DFT results

Calculations on Y5MgAu4 in P4/mmm with r2SCAN yield a ρλ along the worst axis of 16.5 ×10⁻¹⁶ Ω m².

With r2SCAN, we obtain for intermetallic Sc4Pt2Al in R-3m, No. 166 a ρλ along the worst axis of 28.4 ×10⁻¹⁶ Ω m².

With r2SCAN, we obtain for Fe2IrPd in Pmmm a ρλ along the worst axis of 30.2 ×10⁻¹⁶ Ω m².

With r2SCAN, we obtain for intermetallic ScPtCu in Cmcm, No. 63 a ρλ along the worst axis of 19.3 ×10⁻¹⁶ Ω m².

With r2SCAN, we obtain for the scandium palladium selenide Sc2PdSe in Cmcm, No. 63 a ρλ along the worst axis of 39.3 ×10⁻¹⁶ Ω m².

With r2SCAN, we obtain for intermetallic Pd2PtSn4 in R-3m, No. 166 a ρλ along the worst axis of 22.5 ×10⁻¹⁶ Ω m².

Calculations on intermetallic Ca2Ir2In in C2/c, No. 15 with r2SCAN yield a ρλ along the worst axis of 36.3 ×10⁻¹⁶ Ω m².

Calculations on intermetallic BaMgAg in Pnma, No. 62 with r2SCAN yield a ρλ along the worst axis of 34.1 ×10⁻¹⁶ Ω m².